DFT results

r2SCAN meta-GGA predicts that Tl<sub>2</sub>MgZrS<sub>4</sub> in C2/c has a magnetization M of 0.00 Bohr magnetons per atom.
r2SCAN meta-GGA gives Mn3Pt in I4/mmm a ΔE<sub>f</sub> of -0.48 eV atom⁻¹.